Simulation summary

## CsPtP2O8 [R-3]
r2SCAN results
site moments (Pt): 0.23 μB

## RbCuTe [P-6m2]
r2SCAN+rVV10 results
distance to the next valence band: 0.00 eV

## C9H12N2O3S [P-1]
r2SCAN+rVV10 results
mean electron mass: 7.60 m_e

## PtRhTa2 [Cmmm]
r2SCAN results
calculated band gap: 0.0 eV

## Pt5MnSe [P4/mmm]
r2SCAN results
calculated band gap with spin-orbit coupling: 0.00 eV

## PtNi3 [P4/mmm]
r2SCAN results
nearest neighbours (Ni–Ni): 2.45 Å
nearest neighbours (Ni–Pt): 2.62 Å

## Sn4Ir2La3 [C2/m]
r2SCAN results
resistivity times mean free path along worst axis: 52.0 ×10⁻¹⁶ Ω m²

## BaCaZn [I4mm]
r2SCAN results
site moments (Zn): 0.05 μB

## RuBaGe3 [I4mm]
r2SCAN results
states at the Fermi level per eV per atom of its element (Ba 5d): 0.43
states at the Fermi level per eV per atom of its element (Ru 4d): 0.91
states at the Fermi level per eV per atom of its element (Ge 4s): 0.049
states at the Fermi level per eV per atom of its element (Ge 4p): 0.37

## U3CdNa4N8 [R-3m]
r2SCAN results
mean electron mass: 4.20 m_e

## Pt6Ni2Fe [P42/mnm]
r2SCAN results
calculated band gap: 0.0 eV

## InRbI4 [R3c]
r2SCAN shifted to the HSE06 gap + spin-orbit coupling results
refractive index at long wavelengths: 1.96
electronic permittivity: 3.84
refractive index at 589 nm: 2.05
birefringence at long wavelengths: 0.012
birefringence at 589 nm: 0.019
Abbe number: 13